DFT results

## RbCdAs [#129]
r²SCAN results
wavenumber of the lowest-lying optical phonon at the Brillouin zone centre (negative if imaginary): 60.30 cm-1
mean phonon thermal conductivity κph at a temperature of 300 K: 1.899 W/m-K
κL (⊥ c, 300 K): 2.417 W/m-K
phonon thermal conductivity along the c-axis at room temperature: 0.861 W/m-K
average κL at room temperature (isotopically pure): 1.906 W/m-K

## ScHfZnCd [P4mm]
HSE06 results
electronic DOS in a window of about ±0.2 eV centered on the Fermi energy: 0.511 states/eV per atom
average vF: 3.924 10⁵ m/s